Computed values

IrGe in P213, No. 198 | HSE06 | frequency of the lowest Γ-point optical mode (negative values denote imaginary frequencies): 97.52 1/cm